Calculated properties

LiTa₂O₅ [Pnma] / TPSS (remark: doubtful: it includes the strain energy of another functional's geometry) / formation energy: -2.50 eV/atom
Ga₂TeSe [P3m1] / rev-vdW-DF2 / formation energy: -0.42 eV/atom
forsterite (Mg₂SiO₄) [Pnma] / SevenNet-l3i5 (machine-learned potential) / formation energy: -2.81 eV/atom; vs expt.: formation enthalpy = -2170.4 kJ/mol (olivine, 298.15 K)
HfZrO4 [Pmmn] / PBE / formation energy: -3.42 eV/atom
cubic GeSe / SCAN / formation energy: -0.17 eV/atom; vs expt.: GeSe (Pnma): formation enthalpy = -50.3 kJ/mol (298.15 K)
Zr₂S₃Se [R3m] / PBE+D3(BJ) / formation energy: -1.41 eV/atom
In3PAsSb [P3m1] / SevenNet-l3i5 (machine-learned potential) / formation energy: -0.16 eV/atom
Mn2NiCuSb2 [R3m] / PBE / formation energy: -0.06 eV/atom
NbV2MoSe6 [R3] / RPBE (remark: doubtful: it includes the strain energy of another functional's geometry) / formation energy: -0.46 eV/atom
Sr₃ZnNb₂O₉ [P3̄m1] / LDA (remark: doubtful: it includes the strain energy of another functional's geometry) / formation energy: -3.21 eV/atom
ZrSi₃Ge₄ [Cm] / PBE / formation energy: -0.03 eV/atom
In₂NP [P3m1] / PBE+D3(BJ) / formation energy: 0.08 eV/atom